1. Pt<sub>3</sub>Bi<sub>2</sub>S<sub>2</sub> (I2<sub>1</sub>3), geometry optimized at the r²SCAN level: r²SCAN + spin-orbit coupling + Boltzmann transport with a constant relaxation time (remark: the same calculation in r2SCAN missed its lab check on Hall coefficients for a constant mean free path) ordinary weak-field Hall coefficient at 295 K (negative if electron-like) 9.65 ×10⁻¹⁰ m³/C